Computed values

KCdBr3 (space group R-3) by r2SCAN+rVV10 → V/N 32.9 A^3/atom
Mg2WO5 (space group Cmcm) by r2SCAN → ρ 5.42 g/cm^3, cohesive energy E_c 5.86 eV/atom; vs measured: Mg2WO5 (monoclinic): density = 5.6 g/cm³
LaZnSbO (space group P4/nmm), temperature: 300 by Boltzmann equation in PET-MAD, on a structure that the potential relaxed and DFT didn't → coherence fraction κ_C/κ_L at 300 K (MLIP, BTE) 4.10 %, 4ph share of the total scattering rate of heat-carrying phonons at 300 K (phonon BTE with an ML potential) 15.7 %, Λ at κ_cum/κ_L = 0.5 (MLP-based phonon BTE, 300 K) 11.4 nm, 300 K lattice thermal conductivity (LTC) along a from the Peierls–Boltzmann equation using a machine-learned potential 3.72 W/mK, MLIP-BTE κ_l ∥ b at 300 K 3.72 W/mK, lattice thermal conductivity κ_L in the c direction at 300 K from the phonon BTE with a machine learning interatomic potential 1.15 W/mK
MoTc4Si3(201) surface (space group Cmcm) by r2SCAN → specific surface energy 2.40 J/m2
LaTa2O6 (space group Pnma) by r2SCAN → spectral width of the transparent region above the lowest plasmon frequency 0.54 eV, width of the energy window where the principal components of Re ε differ in sign 0.08 eV, CIELAB chroma 12, color coordinate L* 29, color coordinate a* 1, b* component in CIE L*a*b* color space -12
Lu2NiP2 (space group P63/mmc) by HSE06 → calculated E_g 0.00 eV
TlMn4O8 (space group Cm) by HSE06 → calculated E_g 1.84 eV
Mg2RhAg (space group Fm-3m), (110) surface by PBEsol → specific surface energy 1.24 J/m2
MoBO3 (space group P6322) by r2SCAN+U → mean free path at which the normalized cumulative κ_ph reaches 0.5 at 300 K in r²SCAN+U BTE calculations 74.7 nm, r2SCAN+U BTE 4ph share of heat-carrying phonon scattering at T = 300 K 3.0 %
AgGaSiS4(301) surface (space group I-4) by r2SCAN → specific surface energy 0.51 J/m2
YAl3N4 (space group Cm) by r2SCAN+rVV10 → max. AOFM for longitudinal acoustic waves 0.55 10⁻¹⁵ s³/kg, maximum Brillouin figure of merit n⁷p²/(ρv) 64.0 10⁻⁹ m² s/kg, pressure dependence of the mean index of refraction d⟨n⟩/dP -1.23 10⁻³ per GPa, maximum stress-optic constant C 5.17 per TPa
MgTeS3 (space group R3c) by r2SCAN, of the electrons alone, at long wavelengths → double refraction 0.097, refractive index n 3.147
GaSiAs (space group P212121) by r2SCANh (remark: without LO-TO splitting) → ω_max(Γ) 402 cm^-1
Li2IrF (space group P63/mmc) by r2SCAN+rVV10 → bulk modulus B_0 134 GPa
ordered Zr0.25Ti0.75O2 (space group P2/c), gap: HSE06, wavelength: 589, thickness: 500 by r2SCAN → calculated Kane energy E_P of the lowest direct interband transition 0.00 eV
Cs2NiTe2 (space group Pnnm) by r2SCAN+rVV10 → ΔH_f -0.80 eV/atom
dimorphite (As4S3) (space group Pnma) by r2SCAN+rVV10 → ρ 3.57 g/cm^3, ΔE vs. competing phases 21 meV/atom, cohesive energy E_c 3.19 eV/atom; vs measured: density = 3.57 g/cm³ (α-dimorphite, X-ray density, X-ray diffraction)
Mo8O15N (space group P1) by r2SCAN → ΔH_f -1.99 eV/atom
ScGa2 (space group Imma), (103) surface by r2SCAN → specific surface energy 1.06 J/m2
YMg9 (space group R-3m) by r2SCAN → V/N 23.8 A^3/atom
CsRbPbSi (space group I41/a) by r2SCAN → V/N 41.1 A^3/atom
Mo2Ru (space group I4/mmm) by r2SCAN → root-mean-square Fermi speed ⟨v_F²⟩^(1/2) 5.21 10⁵ m/s
LiInP (space group P63/mmc) by HSE06 → net magnetization 0.00 μB per atom
BaMg2BiSb (space group P3m1), carriers: electrons by PBEsol, with HSE06's band energies → percentage of n-type resistivity due to acoustic-phonon scattering, rounded to the nearest 5% 10 %, HSE06 electron DOS effective mass 1.23 m₀